Formula	Space group	Case	Functional	Remark	Result
hexagonal Laves phase NbFe2	-	biaxially strained by -3% in the (0001) plane	MEAM (force field)	-	strain energy 21.78 meV atom⁻¹; mean in-plane stress σ∥ (positive = tensile) -9.032 GPa
MgZnO2	P-4m2, no. 115	biaxially strained by -2% in the (001) plane	LDA	-	strain energy 3.162 meV atom⁻¹; mean in-plane stress σ∥ (positive = tensile) -2.194 GPa
Al3PAs2	P3m1, no. 156	biaxially strained by +2.4% in the (0001) plane	GGA-PBEsol	-	strain energy 12.58 meV atom⁻¹; mean in-plane stress σ∥ (positive = tensile) 3.727 GPa
TeSe2	P4_32_12, no. 96	biaxially strained by +1% in the (110) plane	PET-OMAD-S (machine-learned potential)	-	strain energy 1.151 meV atom⁻¹; mean in-plane stress σ∥ (positive = tensile) 0.635 GPa
CdZn3Te4	P3m1	+1.5% uniaxial strain along [0001]	PBE+D4	-	strain energy 1.628 meV atom⁻¹; axial stress under uniaxial loading (tensile positive) 1.167 GPa
IrPtNi6Si8	Pm, no. 6	biaxially strained by +2.4% in the (001) plane	GFN1-xTB (tight binding)	doubtful: it relaxed to a cell whose proportions differ from the given one's by over 8%	strain energy 6.028 meV atom⁻¹; mean in-plane stress σ∥ (positive = tensile) 2.802 GPa
Cu2BiSbS4	P2_1/m, no. 11	-2.4% [010] uniaxial strain	PET-OMat-S+D3(BJ) (machine-learned potential)	-	strain energy 2.448 meV atom⁻¹; axial stress under uniaxial loading (tensile positive) -1.615 GPa
rock-salt lanthanum phosphide	Fm-3m, no. 225	+3% biaxial strain in (001), no Poisson relaxation	GGA-PBEsol	-	strain energy 27.41 meV atom⁻¹; mean in-plane stress σ∥ (positive = tensile) 5.153 GPa
Hg4Zn4S5Se3	Cm	+3% uniaxial strain along [100], other dimensions held	WC	-	strain energy 6.466 meV atom⁻¹; axial stress under uniaxial loading (tensile positive) 2.956 GPa
Y2ScAlN4	R3m	+3% shear strain between [1-100] and [11-20]	PET-MAD-S 1.6 (machine-learned potential)	-	strain energy 3.138 meV atom⁻¹; tangential stress 2.801 GPa
O1-NiO2	P-3m1	+0.75% biaxial strain in the (0001) plane	PET-OMAD-S+D3(BJ) (machine-learned potential)	-	strain energy 1.266 meV atom⁻¹; mean in-plane stress σ∥ (positive = tensile) 2.804 GPa
Ge3Si	R3m, no. 160	biaxially strained by -2.4% in the (11-20) plane	GFN1-xTB (tight binding)	-	strain energy 12.01 meV atom⁻¹; mean in-plane stress σ∥ (positive = tensile) -3.300 GPa